DFT results

When a neutral Ge atom on C's site in diamond(110):H (1.07 nm² supercell) is calculated with RPBE//r2SCAN+rVV10 (remark: r2SCAN+rVV10 missed its lab check), the segregation energy from the fifth atomic layer to the top atomic layer (negative if favourable) is -3.23 eV, the segregation energy from the fifth atomic layer to the second atomic layer (negative if favourable) is -1.18 eV, the segregation energy from the fifth atomic layer to the third atomic layer (negative if favourable) is -0.29 eV and the segregation energy from the fifth atomic layer to the fourth atomic layer (negative if favourable) is -0.06 eV.
We ran r2SCAN+rVV10 on a neutral Sb atom on N's site in GaN(11-20) clean surface (1.14 nm² supercell) (remark: this method missed its lab check) and found that its segregation energy from the fifth atomic layer to the top atomic layer (negative if favourable) is -6.03 eV and its segregation energy from the fifth atomic layer to the fourth atomic layer (negative if favourable) is -0.14 eV.